- Cd3SSe2 (space group Imm2), (100) surface, 8.6 Å film: r²SCAN surface energy γ 0.38 J m-2
- ZrGeSi2N4O2 (space group P1): SCAN (remark: doubtful: it includes the strain energy of another functional's geometry) energy relative to the composition-weighted average of GeSiN₂O and ZrSiN₂O in their Cm forms 23.24 meV/atom
- BiSb₅Se₃Te₆ (space group Cm), two-dimensional (2D) nanosheet, 1-layer: LDA calculated direct gap Eg,dir 0.967 eV
- VIr₃(100) (space group I4/mmm), 7.6 Å thick film: r²SCAN (remark: doubtful: it includes the strain energy of another functional's geometry) surface energy γ 3.26 J m-2
- InGaSe2 (space group R3m), Hg substituting for Ga, 1 in 7: optB88-vdW calculated energy gap between occupied and unoccupied states 0.000 eV
- TaMoS₄ (space group P6̄m2), neutral Ta-on-Mo antisite (Ta_Mo), 24-atom cell, μi = μi(pure element): r²SCAN (remark: doubtful: it includes the strain energy of another functional's geometry) formation energy -0.62 eV
- NiPt, (110)-oriented film, ≈8-Å-thick layer, film plane {100} in the underlying cubic frame, outermost Pt exchanged for Al: PBE electronic DOS in a window of about ±0.2 eV centered on the Fermi energy 0.854 states/eV per atom
- Ta2O5 (space group Cmmm), (010) surface, 19.5 Å film: PBEsol VBM depth below vacuum 5.64 eV
- TaW, (100)-oriented film, ~11 Å thick, outermost W replaced by Ru: PBE work function φ 3.96 eV
- ordered InSb₀.₂₅As₀.₇₅ (space group P4̄3m): PET-OMat-S (machine-learned potential) shear modulus (VRH average) 23.02 GPa, E_Hill 59.02 GPa, energy relative to the composition-weighted average of InAs and InSb in their F4̄3m forms 13.87 meV/atom, ν (Hill average) 0.282, calculated Vickers hardness (empirical relation) 3.476 GPa, vL (polycrystal) 3.769 km s⁻¹
- Au₄Cu (space group R3̄m): r²SCAN electronic DOS in a window of about ±0.2 eV centered on the Fermi energy 0.274 states/eV per atom
- scandium aluminate(001) (space group C2/m), 6.4 Å thick film: PBE VBM depth below vacuum 6.26 eV
- MgZn₅O₆ (space group R3), neutral O vacancy (V_O) (site 1 of 4), periodic cell with 24 atoms: PBE mean outward relaxation of the nearest neighbours around the defect -0.148 Å, largest displacement of a host atom 0.270 Å
- ScRuB (space group P31m), neutral Ru vacancy (V_Ru), periodic cell with 27 atoms: PBEsol mean outward relaxation of the nearest neighbours around the defect 0.022 Å, largest displacement of a host atom 0.306 Å
- ordered Hf₀.₇₅Ti₀.₂₅O₂(010) (space group Immm), 10.0 Å thick film: PBEsol calculated bandgap energy 2.26 eV
- half-Heusler MgCuSn(110), 4.4 Å thick film: PBEsol surface energy γ 0.96 J m-2